Simulation summary

Formula & Space group & System & Functional & Remark & Result \\
\hline
InGaAl₃Sb₅ & R3m & +1.5% equibiaxial strain in (0001) & PET-OMat-S (machine-learned potential) & - & energy relative to the unstrained cell 4.117 meV/atom; mean in-plane stress, positive in tension 1.379 GPa \\
Fe₆Ga₂N & P4/mmm & under biaxial strain of +2.4% in the (001) plane, other dimensions fixed & r2SCAN meta-GGA & doubtful & energy relative to the unstrained cell 15.75 meV/atom; mean in-plane stress, positive in tension 8.233 GPa \\
TiSn₃S₆Se₂ & C2 & -1.6% equibiaxial strain in (100) & PET-OMat-S (machine-learned potential) & - & energy relative to the unstrained cell 2.371 meV/atom; mean in-plane stress, positive in tension -0.987 GPa \\
NaBeAs & P6₃/mmc & +2% equibiaxial strain in (101̄0) & DFT (PBEsol) & - & energy relative to the unstrained cell 4.247 meV/atom; mean in-plane stress, positive in tension 2.030 GPa \\
Ge₂Te₅ & C2/m & shear strain of +5.4% between the [100] and [010] directions & vdW-DF-C09 & - & energy relative to the unstrained cell 6.078 meV/atom; shear stress 1.156 GPa \\
CdSn₄Se₅ & I4/m & +0.75% equibiaxial strain in (001) & r2SCAN meta-GGA & doubtful: the cells may differ in a second way, such as a distortion that only some of them made, so their differences needn't come from the stated change & energy relative to the unstrained cell -0.799 meV/atom; mean in-plane stress, positive in tension 0.840 GPa \\
Ba2In2O5 & Ima2 & +1% biaxial strain in the (001) plane & DFT (PBEsol) & - & energy relative to the unstrained cell 1.774 meV/atom; mean in-plane stress, positive in tension 1.770 GPa \\
Zr₅TaRu₈Ga₂ & P2/m & +1.6% equibiaxial strain in (100) & SevenNet-l3i5 (machine-learned potential) & - & energy relative to the unstrained cell 4.887 meV/atom; mean in-plane stress, positive in tension 3.173 GPa \\
MoRu₁₂ & Im3̄ & -0.75% equibiaxial strain in (001) & PET-OMat-S (machine-learned potential) & - & energy relative to the unstrained cell 2.358 meV/atom; mean in-plane stress, positive in tension -3.573 GPa \\
Li₈Cu & I4/mmm & -2% equibiaxial strain in (100) & PET-OMat-S (machine-learned potential) & - & energy relative to the unstrained cell 1.530 meV/atom; mean in-plane stress, positive in tension -0.702 GPa \\
3R-WS2 & R3m & +1% uniaxial strain along [1-100] & rev-vdW-DF2 & - & energy relative to the unstrained cell 1.132 meV/atom; uniaxial stress, positive in tension 2.214 GPa \\
Sn₂Te₃ & P1 & +1% equibiaxial strain in (001) & r2SCAN meta-GGA & - & energy relative to the unstrained cell 0.577 meV/atom; mean in-plane stress, positive in tension 0.269 GPa \\
4H-germanium & - & shear strain of +3% between the [112̄0] and [11̄00] directions & TPSS & - & energy relative to the unstrained cell 3.060 meV/atom; shear stress 1.380 GPa \\
sodium hexafluorotantalate (NaTaF₆) & Fm3̄m & +3% equibiaxial strain in (111) & PET-OMat-S+D3(BJ) (machine-learned potential) & - & energy relative to the unstrained cell 2.443 meV/atom; mean in-plane stress, positive in tension 0.697 GPa \\
Hf₃ZrPd₄Ge₄ & Pm & +1% equibiaxial strain in (001) & optB88-vdW & - & energy relative to the unstrained cell 2.577 meV/atom; mean in-plane stress, positive in tension 2.359 GPa \\
Mo & Im-3m & -1.2% uniaxial strain along [001] & PET-MAD-S 1.6 (machine-learned potential) & - & energy relative to the unstrained cell 1.854 meV/atom; uniaxial stress, positive in tension -3.130 GPa \\